First-principles data

AsCdGeP (P1) / r²SCAN (remark: doubtful: it includes the strain energy of another functional's geometry) / E_mix (ref. CdGeP₂ and CdGeAs₂, both Cm): 4.661 meV/atom